Q: What does HSE06 hybrid DFT give for ScLuGe$_{2}$ (Pm)?
A: The DOS within ~0.4 eV of E$_{F}$ is 0.374 states/eV per atom, the Voigt–Reuss–Hill shear modulus is 62.65 GPa, the aggregate Young's modulus Y (VRH) is 153.6 GPa, the Poisson's ratio ν$_{H}$ in the Hill approximation is 0.226, the polycrystalline longitudinal sound velocity is 4.852 km s⁻¹ and the transverse sound velocity v$_{t}$ of the polycrystalline aggregate is 2.887 km s⁻¹.

Task: estimate the GAM result for a neutral Mn-on-Cu antisite in CuMn2Se4 (Fd-3m) (28-atom cell).
Answer: DOS within ~0.4 eV of E$_{F}$ 0.397 states/eV per atom, electron spin polarization in an energy window around E$_{F}$ 90.86 %, total spin moment per cell 34 μB and largest single-site spin moment (m$_{max}$) 4.219 μB